Task: estimate the DFT-PBE result for brookite (O₂Ti).
Answer: d_max from O to its first coordination shell 2.093 Å